clean W(110) surface, surface W atom (bonded to 10 W, and to O, C and Mo of the adsorbate; 0.1 Å above the adsorbate-free surface's top heavy atom) beside the adsorbed product of the step Mo(CO)6 → Mo(CO)5* + CO*, areal coverage of 0.88 per square nanometer by r2SCAN ΔSCF on r2SCAN+rVV10 geometries (remark: its lab check passed, but had no case like this; the product may have lower forms) -> W 4f7/2 core-level binding energy (CLBE, Fermi-level reference, aligned to one measured peak) 31.43 eV, XPS chemical shift of W 4f7/2 from the substrate component 0.04 eV, initial-state part of BE(W 4f7/2) − BE(substrate W 4f7/2) 0.17 eV, final-state (screening) contribution to the W 4f7/2 binding energy shift from the substrate line -0.13 eV
clean (110) surface of NiAl, W atom (bonded to 5 Cl, and to Ni of the surface) of intact adsorbed WCl5, areal coverage of 1.08 per square nanometer by PBEsol ΔSCF on r2SCAN+rVV10 geometries (remark: its lab check passed, but had no case like this; its calibration, in a metal, may not carry over; about the mean of a spin-split line; less sure for a transition metal in a compound) -> W 4f7/2 core-level binding energy (CLBE, Fermi-level reference, aligned to one measured peak) 31.96 eV
monoclinic HfO2(010) between W(110) electrodes, W atom (bonded to 1 O at 2.38 Å, 10 W at 2.67 to 3.18 Å and 1 Hf at 3.23 Å; in the electrode's outer plane) in a stack by LAK ΔSCF on r2SCAN geometries (remark: atoms' shifts narrowly missed their lab check; one small model of the interface) -> W 4f7/2 core-electron binding energy (CEBE) from the Fermi level, with one-line calibration to experiment 30.86 eV, shift in W 4f binding energy from its average over the electrode's interior tungsten atoms -0.22 eV
W(110)/amorphous SiO2/W(110) with an excess of 1.8 O atoms nm⁻², W atom (bonded to 3 O at 2.17 to 2.25 Å and 8 W at 2.71 to 3.22 Å; in the electrode's outer plane) in a stack by PBEsol ΔSCF on r2SCAN geometries (remark: atoms' shifts narrowly missed their lab check; one small model of the interface; the stack has a lower, rebuilt form) -> W 4f7/2 core-electron binding energy (CEBE) from the Fermi level, with one-line calibration to experiment 31.74 eV, shift in W 4f binding energy from its average over the electrode's interior tungsten atoms 0.59 eV, initial-state W 4f binding-energy shift with respect to the average line position in the electrode interior 0.74 eV, final-state relaxation contribution to the W 4f binding-energy shift with respect to the average line inside the electrode -0.15 eV